When monoclinic C8H7NO3 in Pc is calculated with r2SCAN+rVV10, the density of states effective mass for electrons is 4.9 m_e, the effective density of states in the conduction band at 300 K is 2.7e+20 per cm³, the gap to the next-higher conduction band is 0.00 eV, the effective hole mass is 8.5 m_e, the valence band DOS mass is 14 m_e and the Nv at 300 K is 1.4e+21 per cm³.
When orthorhombic CaMnSiO4 in Cmcm is calculated with r2SCAN+U, the density of states effective mass for electrons is 0.45 m_e, the effective density of states in the conduction band at 300 K is 7.7e+18 per cm³, the energy of the next same-spin conduction band above the lowest conduction band is 1.13 eV, the effective hole mass is 3.5 m_e, the valence band DOS mass is 7.3 m_e and the Nv at 300 K is 5e+20 per cm³.
We ran r2SCAN+U+rVV10 on trigonal CsNiRhBr6 in P312 and found that its density of states effective mass for electrons is 9.7 m_e, its effective density of states in the conduction band at 300 K is 7.6e+20 per cm³, its energy of the next same-spin conduction band above the lowest conduction band is 0.02 eV, its energy offset to the CBM of the other spin channel is 0.02 eV, its effective hole mass is 16 m_e and its valence band DOS mass is 16 m_e.
We ran r2SCAN+rVV10 on Ba2TeS in P4/mmm and found that its density of states effective mass for electrons is 0.54 m_e, its effective density of states in the conduction band at 300 K is 1e+19 per cm³, its gap to the next-higher conduction band is 0.00 eV, its effective hole mass is 0.66 m_e, its valence band DOS mass is 1.4 m_e and its Nv at 300 K is 4.3e+19 per cm³.
When RbBrO4 in Pnma is calculated with r2SCAN, the density of states effective mass for electrons is 0.81 m_e, the effective density of states in the conduction band at 300 K is 1.8e+19 per cm³, the gap to the next-higher conduction band is 0.46 eV, the effective hole mass is 16 m_e, the valence band DOS mass is 20 m_e and the Nv at 300 K is 2.2e+21 per cm³.
When tetragonal Co2FeF6 in P4_2/mnm is calculated with r2SCAN+U, the density of states effective mass for electrons is 34 m_e, the effective density of states in the conduction band at 300 K is 5e+21 per cm³, the energy of the next same-spin conduction band above the lowest conduction band is 0.09 eV, the valence band DOS mass is 25 m_e, the Nv at 300 K is 3.1e+21 per cm³ and the VB1–VB2 splitting in the spin channel of the VBM is 1.12 eV.
When monoclinic BaYCuS3 in P2_1/m is calculated with r2SCAN, the density of states effective mass for electrons is 1.2 m_e, the effective density of states in the conduction band at 300 K is 3.4e+19 per cm³, the gap to the next-higher conduction band is 0.53 eV, the effective hole mass is 1.6 m_e, the valence band DOS mass is 4.2 m_e and the Nv at 300 K is 2.2e+20 per cm³.
When monoclinic CoPuF5 in C2/c is calculated with r2SCAN+U, the density of states effective mass for electrons is 32 m_e, the effective density of states in the conduction band at 300 K is 4.5e+21 per cm³, the energy of the next same-spin conduction band above the lowest conduction band is 0.00 eV, the valence band DOS mass is 49 m_e, the Nv at 300 K is 8.6e+21 per cm³ and the VB1–VB2 splitting in the spin channel of the VBM is 0.00 eV.
When monoclinic Cd3PtO2(BO3)2 in C2/m is calculated with r2SCAN, the density of states effective mass for electrons is 9.5 m_e, the effective density of states in the conduction band at 300 K is 7.3e+20 per cm³, the gap to the next-higher conduction band is 1.09 eV, the effective hole mass is 3.1 m_e, the valence band DOS mass is 4.5 m_e and the Nv at 300 K is 2.4e+20 per cm³.
We ran r2SCAN on monoclinic Cs3HS2O8 in C2/m and found that its density of states effective mass for electrons is 0.48 m_e, its effective density of states in the conduction band at 300 K is 8.4e+18 per cm³, its gap to the next-higher conduction band is 1.31 eV, its effective hole mass is 16 m_e, its valence band DOS mass is 19 m_e and its Nv at 300 K is 2.1e+21 per cm³.
When orthorhombic C9H19AlN2 in Pmmn is calculated with r2SCAN+rVV10, the density of states effective mass for electrons is 5.2 m_e, the effective density of states in the conduction band at 300 K is 3e+20 per cm³, the gap to the next-higher conduction band is 0.18 eV, the effective hole mass is 2.1 m_e, the valence band DOS mass is 2.5 m_e and the Nv at 300 K is 9.6e+19 per cm³.
We ran r2SCAN on tetragonal BaPr2MnS5 in I4/mcm and found that its density of states effective mass for electrons is 0.56 m_e, its effective density of states in the conduction band at 300 K is 1.1e+19 per cm³, its energy of the next same-spin conduction band above the lowest conduction band is 0.39 eV, its effective hole mass is 2.6 m_e, its valence band DOS mass is 6.3 m_e and its Nv at 300 K is 3.9e+20 per cm³.
We ran r2SCAN on orthorhombic Na3Yb2(BO3)3 in Amm2 and found that its density of states effective mass for electrons is 19 m_e, its effective density of states in the conduction band at 300 K is 2.1e+21 per cm³, its energy of the next same-spin conduction band above the lowest conduction band is 0.03 eV, its effective hole mass is 3.4 m_e, its valence band DOS mass is 3.6 m_e and its Nv at 300 K is 1.7e+20 per cm³.
When monoclinic Na6Cl5F in C2/m is calculated with r2SCAN, the density of states effective mass for electrons is 0.44 m_e, the effective density of states in the conduction band at 300 K is 7.4e+18 per cm³, the gap to the next-higher conduction band is 2.21 eV, the effective hole mass is 3.5 m_e, the valence band DOS mass is 5.3 m_e and the Nv at 300 K is 3.1e+20 per cm³.
When trigonal ordered GaSe0.5S0.5 in P-3m1 is calculated with r2SCAN+rVV10, the density of states effective mass for electrons is 2.0 m_e, the effective density of states in the conduction band at 300 K is 7e+19 per cm³, the gap to the next-higher conduction band is 0.08 eV, the effective hole mass is 0.47 m_e, the valence band DOS mass is 0.97 m_e and the Nv at 300 K is 2.4e+19 per cm³.
We ran r2SCAN+rVV10 on K2NdPmTe4 in P2/m and found that its density of states effective mass for electrons is 1.2 m_e, its effective density of states in the conduction band at 300 K is 3.2e+19 per cm³, its gap to the next-higher conduction band is 0.01 eV, its effective hole mass is 0.54 m_e, its valence band DOS mass is 1.0 m_e and its Nv at 300 K is 2.6e+19 per cm³.